First-principles data

Formula; Symmetry; Case; Theory; Remark; Formation enthalpy [eV]
triclinic Hg2Cd4S3Se3; P1; neutral Cd vacancy (site 4 of 4), 24-atom cell, from the pure elements; MACE-MPA-0+D3(BJ) (machine-learned potential); -; 2.66
CuP2; P21/c; neutral P vacancy (5-fold site), 24-atom cell, P-rich; DFT-r2SCAN; -; 2.32
WTiC2; P-6m2; neutral Ti-on-W antisite, 32-atom cell, from the pure elements; PET-OMat-S (machine-learned potential); -; -1.18
tetragonal AlCu3; P4/mmm; neutral Al vacancy, 32-atom cell, Cu-rich; PET-OMat-S (machine-learned potential); -; 0.97
TaCoSb; F-43m; neutral Ta vacancy, 24-atom cell, from the pure elements; BLYP; doubtful: it includes the strain energy of another functional's geometry; -3.69
monoclinic GeSi2N4; Cc; neutral N vacancy (site 1 of 4), 28-atom cell, from the pure elements; DFT-PBEsol; -; 4.27
A15 PbNb3; Pm-3n; neutral interstitial H atom, 32-atom cell, Pb-rich; DFT-PBE; -; -0.22
Ta6CN2; P312; neutral Ta vacancy, 27-atom cell, from the pure elements; PET-OMat-S (machine-learned potential); -; 3.33
hexagonal HgKAs; P63/mmc; neutral interstitial H atom, 24-atom cell, from the pure elements; DFT-PBEsol; -; 0.71
rhombohedral ordered In1.5Ga0.5O3; R3; neutral Ga antisite on the In site (site 1 of 3), 40-atom cell, from the pure elements; DFT (LDA); doubtful: it includes the strain energy of another functional's geometry; -0.26
monoclinic BiSb3Te6; Cm; neutral Te vacancy (site 4 of 6), 30-atom cell, from the pure elements; PBE+D3(BJ); -; 1.59
rhombohedral FeBi2LaO6; R3; neutral Bi vacancy (3-fold site), 30-atom cell, from the pure elements; DFT-r2SCAN; doubtful: it includes the strain energy of another functional's geometry; 4.45
monoclinic ZnCdSSe; Cm; neutral native Cd interstitial, 36-atom cell, from the pure elements; PBE+D3; doubtful: it includes the strain energy of another functional's geometry; 2.05
WMoSe3Te; P3m1; neutral W vacancy, 24-atom cell, from the pure elements; WC; doubtful: it includes the strain energy of another functional's geometry; 4.80
Mg14AgSb; P-6m2; neutral Mg vacancy (next to 10 Mg and 2 Sb), 32-atom cell, from the pure elements; DFT-PBEsol; -; 0.65
tetragonal ZrHfGe2O8; I-4; neutral interstitial H atom, 24-atom cell, from the pure elements; MACE-MPA-0 (machine-learned potential); -; 0.14